According to DD-r²SCAN, a vacancy of O in MgO (Fm-3m) (in its lowest form at each charge) (remark: the supercell may bias an open shell's anisotropy; not checked against measurements) has a dE_f/dε_∥ ((001) biaxial strain, tension positive, charge state +1, E_F = E_VBM) of -38 meV/% and a strain coefficient of the formation energy for uniaxial stress along [110], tension positive, charge state q = +1, E_F = VBM of -18 meV/%.
At the r2SCAN meta-GGA level, substitutional chromium on the aluminum site in alpha-alumina (R-3c, #167) (most favourable atomic arrangement for each defect charge) (remark: the supercell may bias an open shell's anisotropy; not checked against measurements) shows a biaxial strain coefficient of the formation energy, (001) plane, tensile strain positive, charge state q = 0 of -83 meV/% and a slope of defect formation energy vs. axial tensile strain, uniaxial stress in the [100] direction, q = 0 of -29 meV/%.
According to DD-r²SCAN, Co on Zr's site in monoclinic ZrO2 (P21/c) (in its lowest form at each charge) (remark: the supercell may bias an open shell's anisotropy; not checked against measurements) has a dE_f/dε_∥ ((001) biaxial strain, tension positive, charge state -2, E_F = E_VBM) of -60 meV/% and a strain coefficient of the formation energy for uniaxial stress along [100], tension positive, charge state q = -2, E_F = VBM of -92 meV/%.
At the r2SCAN meta-GGA level, interstitial N in alpha-quartz SiO2 (P3221) (in its lowest form at each charge) (remark: the supercell may bias an open shell's anisotropy; not checked against measurements) shows a biaxial strain coefficient of the formation energy, (001) plane, tensile strain positive, charge state q = 0 of -54 meV/%, a minimum ∂E_form/∂ε over orientations, uniaxial tension along [100] with lateral relaxation, charge state 0 of -40 meV/% and a rate of change of the formation energy with uniaxial-stress tensile strain along [100], q = 0, highest value over orientations of -4 meV/%.
According to HSEsol, the complex formed by substitutional boron on the silicon site and an oxygen vacancy defect in hafnon (hafnium silicate) (most favourable atomic arrangement for each defect charge) (remark: the supercell may bias an open shell's anisotropy; not checked against measurements) has a biaxial strain coefficient of the formation energy, (001) plane, tensile strain positive, charge state q = 0 of 70 meV/%, a minimum ∂E_form/∂ε over orientations, uniaxial tension along [100] with lateral relaxation, charge state 0 of 19 meV/% and a rate of change of the formation energy with uniaxial-stress tensile strain along [100], q = 0, highest value over orientations of 47 meV/%.
At the r2SCAN meta-GGA level, the complex formed by substitutional carbon on the oxygen site and substitutional magnesium on the gallium site in β-gallium oxide (C2/m, #12) (most favourable atomic arrangement for each defect charge) (remark: the supercell may bias an open shell's anisotropy; not checked against measurements) shows a biaxial strain coefficient of the formation energy, (001) plane, tensile strain positive, charge state q = 0 of -60 meV/% and a slope of defect formation energy vs. axial tensile strain, uniaxial stress in the [100] direction, q = 0 of 25 meV/%.
At the DD-r²SCAN level, substitutional carbon on the oxygen site in rutile tin dioxide (P4_2/mnm, #136) (most favourable atomic arrangement for each defect charge) (remark: the supercell may bias an open shell's anisotropy; not checked against measurements) shows a dE_f/dε_∥ ((001) biaxial strain, tension positive, charge state -1, E_F = E_VBM) of -134 meV/% and a strain coefficient of the formation energy for uniaxial stress along [100], tension positive, charge state q = -1, E_F = VBM of -27 meV/%.
At the HSE06 hybrid DFT level, the complex formed by substitutional lithium on the zinc site and fluorine in an interstitial position in IGZO (InGaZnO4) (P2/m, #10) (chemically ordered cations, lowest-energy relaxed structure in each charge state) (remark: the supercell may bias an open shell's anisotropy; not checked against measurements) shows a dE_f/dε_∥ ((001) biaxial strain, tension positive, charge state -1, E_F = E_VBM) of -222 meV/% and a strain coefficient of the formation energy for uniaxial stress along [100], tension positive, charge state q = -1, E_F = VBM of -65 meV/%.
At the HSE06 hybrid DFT level, substitutional ruthenium on the hafnium site in monoclinic hafnium oxide (most favourable atomic arrangement for each defect charge) (remark: the supercell may bias an open shell's anisotropy; not checked against measurements) shows a dE_f/dε_∥ ((001) biaxial strain, tension positive, charge state +1, E_F = E_VBM) of 158 meV/% and a strain coefficient of the formation energy for uniaxial stress along [100], tension positive, charge state q = +1, E_F = VBM of 51 meV/%.
According to DD-r²SCAN, Fe on Si's site in Si2N2O (Cmc21) (in its lowest form at each charge) (remark: the supercell may bias an open shell's anisotropy; not checked against measurements) has a biaxial strain coefficient of the formation energy, (001) plane, tensile strain positive, charge state q = 0 of -140 meV/% and a slope of defect formation energy vs. axial tensile strain, uniaxial stress in the [100] direction, q = 0 of -71 meV/%.
According to HSE06 hybrid DFT, interstitial Ta in β-Si3N4 (P63/m) (in its lowest form at each charge) (remark: the supercell may bias an open shell's anisotropy; not checked against measurements) has a biaxial strain coefficient of the formation energy, (001) plane, tensile strain positive, charge state q = 0 of 67 meV/% and a slope of defect formation energy vs. axial tensile strain, uniaxial stress in the [100] direction, q = 0 of 19 meV/%.
At the HSE06 hybrid DFT level, Fe on Hf's site in HfZrO4 (Pc) (an ordered alloy, in its lowest form at each charge) (remark: the supercell may bias an open shell's anisotropy; not checked against measurements) shows a dE_f/dε_∥ ((001) biaxial strain, tension positive, charge state -2, E_F = E_VBM) of -38 meV/% and a strain coefficient of the formation energy for uniaxial stress along [100], tension positive, charge state q = -2, E_F = VBM of 29 meV/%.
According to HSE06 hybrid DFT, a titanium vacancy defect in anatase titanium dioxide (most favourable atomic arrangement for each defect charge) (remark: a doubtful state; the supercell may bias an open shell's anisotropy; not checked against measurements) has a biaxial strain coefficient of the formation energy, (001) plane, tensile strain positive, charge state q = 0 of -49 meV/%, a minimum ∂E_form/∂ε over orientations, uniaxial tension along [100] with lateral relaxation, charge state 0 of -31 meV/% and a rate of change of the formation energy with uniaxial-stress tensile strain along [100], q = 0, highest value over orientations of -8 meV/%.